| compound | system | functional | remark | d_min(Hf–O) [Å] | longest Hf–O bond length [Å] | surface–adsorbate Hf–O bond length [Å] |
|---|---|---|---|---|---|---|
| surface-hydroxylated m-HfO2(-111) (2.3 OH_t and 2.3 OH_br per nm²) | surface Hf atom (bonded to 6 O, and to O of the adsorbate; 1.8 Å below the adsorbate-free surface's top heavy atom) beside the adsorbed product of the step O-H* + O-Ti(OiPr)3* → (O)2Ti(OiPr)2* + iPrOH (earlier: Ti(OiPr)4 binds at O-H and loses OiPr as iPrOH), adsorption density 0.76 nm⁻² | r2SCAN+rVV10 | the product may have lower forms | 2.09 | 2.27 | 2.18 |